Computed values

Within r2SCAN meta-GGA, Gd2OSeF2 (space group P6_3/m) is found to have a largest magnetic moment from the spin density integrated over an atomic sphere of 6.87 μ_B.
Sr8PtSi2O14 (space group C2) was studied in r2SCAN meta-GGA, where its stiffness matrix element C11 equals 175 GPa, its stiffness matrix element C12 equals 65.3 GPa, its stiffness matrix element C13 equals 64.6 GPa, its stiffness matrix element C22 equals 144 GPa, its stiffness matrix element C23 equals 56.6 GPa and its stiffness matrix element C33 equals 140 GPa.
Within r²SCAN+rVV10, NaSr2NpTe4 (space group P2/m) is found to have an electron band mass of 0.42 m₀.
Within r2SCAN meta-GGA, La2ZrN2Te2 (space group I4/mmm) is found to have a principal component of the electric field gradient at the tellurium site of 7.32 ×10²¹ V/m² and an EFG asymmetry (Te) of 0.00.
Within r2SCAN meta-GGA, Sc5Ni2Te (space group I4/mcm) is found to have a CIE 1976 lightness of 73, a CIE 1976 a* coordinate of 5, a b* of 2 and a chroma in the CIE L*a*b* colour space of 5.
Within r2SCAN meta-GGA, FeRhAu2 (space group P4mm) is found to have an absolute value of the spin moment μS at the Fe site (SOC included) of 3.30 μ_B, an absolute value of the spin moment μS at the Rh site (SOC included) of 0.83 μ_B and a net spin moment μS from a spin-orbit calculation of 4.12 μB per formula unit.
Sc6ZnAl3 (space group P2_1/m) was studied in r2SCAN meta-GGA, where its total magnetic moment per atom equals 0.00 Bohr magnetons per atom.
WNBr3 (space group P-1) was studied in r²SCAN+rVV10, where its mean atomic volume equals 27.6 Å³ per atom.
La11Rh4Ga9 (space group Cmmm) was studied in r2SCAN meta-GGA, where its mean atomic volume equals 24.9 Å³ per atom.
Ca3GeBr2 (space group Immm) was studied in r²SCAN+rVV10, where its electron effective mass along the a axis equals 0.23 m₀, its me*[001] equals 0.38 m₀ and its me*[010] equals 0.93 m₀.
Within r2SCAN meta-GGA, LaNi5In7 (space group Imm2) is found to have an absorptive part of the interband relative permittivity at 3 eV of 18 and an absorptive part of the interband relative permittivity at 5 eV of 9.2.
Within r2SCAN meta-GGA, Sr3Pd20Ge6 (space group Fm-3m) is found to have a principal component of the electric field gradient at the germanium site of 4.34 ×10²¹ V/m², an EFG asymmetry (Ge) of 0.00, a Ge NQCC (absolute value) of 20.6 MHz and a highest ν_NQR(Ge) of 3.43 MHz.
CsRbAuCl (space group R3m) was studied in r²SCAN+rVV10, where its dNN(Rb–Cl) equals 3.29 Å, its dNN(Rb–Au) equals 3.44 Å and its dNN(Cs–Cl) equals 3.45 Å.
Within r²SCAN shifted to the HSE06 gap+SOC, NaPbSI (space group R3m) is found to have a long-wavelength refractive index of 2.53, an electronic dielectric constant of 6.38, a n(589 nm) of 2.83, a double refraction at long wavelengths of 0.065, a birefringence value (Δn) at λ = 589 nm of 0.143 and a threshold energy for direct absorption of 1 per micrometer of 2.38 eV.
ScNiIrIn (space group F-43m) was studied in r2SCAN meta-GGA, where its dNN(Ni–In) equals 2.75 Å, its dNN(Sc–Ir) equals 2.75 Å and its dNN(Sc–Ni) equals 2.75 Å.
Hf4CoNiP2 (space group Pm) was studied in r2SCAN meta-GGA, where its D(EF) equals 0.52 per eV per atom.